DFT results

VN in P$\bar{6}$m2, Li interstitial by PBEsol on r2SCAN geometries (remark: not checked against measurements) -> dissolution energy of Li, referenced to bulk Li 3.33 eV
Nb$_2$N in P$\bar{3}$1m, Bi-on-Nb substitution, rich limits set by the pure elements or spontaneous vacancies, ignoring other compounds by PBEsol on r2SCAN geometries (remark: not checked against measurements) -> solution energy of Bi under Nb-rich conditions, relative to bulk Bi 4.69 eV, solution energy of Bi under N-rich conditions, relative to bulk Bi 3.08 eV